First-principles data

1. LaZrPt [P4/nmm, No. 129]: DFT (r2SCAN) interband ε2 (0.5 eV) 24, interband ε2 (0.75 eV) 15, interband ε2 (1 eV) 16, interband ε2 (1.25 eV) 22, interband ε2 (1.5 eV) 23, interband ε2 (2 eV) 19
2. C15H14CuIN6O2 [P-1]: r2SCAN+rVV10 electrons per atom (filled shells, Cu 3d) 9.8, band centre from the valence band top (filled shells, Cu 3d) -0.91 eV, electrons per atom (filled shells, C 2p) 2.6, band centre from the valence band top (filled shells, C 2p) -6.24 eV, electrons per atom (filled shells, O 2p) 3.8, band centre from the valence band top (filled shells, O 2p) -5.97 eV